Calculated properties

formula  space group  system  measured  theory  bulk modulus [GPa]
lead(II) titanate  Pm-3m, #221  lattice fixed to that of PbZrO3  unstrained PbTiO3 (tetragonal perovskite, P4mm): bulk modulus 85.7 GPa (X-ray diffraction)  DFT-r2SCAN  84
Bi  Im-3m  at 0.5 GPa  Bi (R-3m) at ambient pressure: bulk modulus 30 GPa  DFT-PBE  55
MnFe3Ni12  P4/mmm, #123  -  -  MEAM (force field)  183
PbSi5C3Ge3  P3m1, #156  -  -  PET-OMat-S (machine-learned potential)  91